Q: What does transition-state theory on optB88-vdW//r²SCAN+rVV10 give for N2H4 adsorbed on a full inhibitor layer of acetic acid (bound by AcOH + OH* → C2H3O2* + H2O; 0.7 per nm²) on SiOCH model surface of methylated a-SiO2 (2.8 Si-CH3/nm², 1.4 OH/nm²) (1.45 nm² cell, gas at 10 Pa) (remark: r2SCAN+rVV10 missed its lab check on layers' densities and losses; one patch of a glass that a learned potential made; the slab may have a lower form)?
A: The log10 of the equilibrium fractional coverage by the intact molecule, ignoring reactions (250 °C) is -8.2.

Q: What does transition-state theory on rev-vdW-DF2//r²SCAN+rVV10 give for bis(cyclopentadienyl)dimethylhafnium adsorbed on a full inhibitor layer of bis(dimethylamino)dimethylsilane (bound by SiMe2(NMe2)2 → SiC6H17N2* + ½ H2; 1.9 per nm²) on bare ruthenium(0001) (1.57 nm² cell, gas at 10 Pa) (remark: not checked against measurements; with estimated vibrations)?
A: The log10 of the equilibrium fractional coverage by the intact molecule, ignoring reactions (250 °C) is -9.3.